DFT results

compound; space group; system; functional; remark; resistivity ρ at 300 K [uOhm cm]; experiment
hexagonal TaNi₆Si₄; P6̄m2; -; DFT (PBEsol); -; 40.8; -
trigonal Nb₅WC₃; P3m1; -; r2SCAN meta-GGA; -; 21.8; -
trigonal TiAuZn; P3̄m1; lattice parameters set to TiRhZn values; DFT (PBEsol); -; 21.8; -
V2AlC; R-3m; -; r2SCAN meta-GGA; -; 45.5; V2AlC (211 MAX phase, P63/mmc): resistivity 25 μΩ cm (300 K)
tetragonal CaLaRh₂; P4/mmm; -; r2SCAN meta-GGA; -; 14.8; -
Sr4As; Pm-3m; -; r2SCAN meta-GGA; doubtful; 124.9; -
hexagonal YNi₂Ge; P6₃/mmc; -; r2SCAN meta-GGA; -; 15.5; -
trigonal Hf₃MoC₂Si₂; P3m1; -; DFT (PBEsol); -; 30.4; -
tetragonal Ta₃Si₄; I4/mmm; -; r2SCAN meta-GGA; -; 15.4; -
tetragonal Sc₃Ru₂Ir; P4/mmm; lattice parameters set to Sc₃Ru₂Ni values; r2SCAN meta-GGA; -; 4.6; -
NiAs-type titanium arsenide; -; strained +4.5% in shear between [112̄0] and [11̄00]; DFT (PBEsol); -; 37.7; -
orthorhombic Ta₃Nb₃Pt₂; Pmm2; -; r2SCAN meta-GGA; doubtful; 240.2; -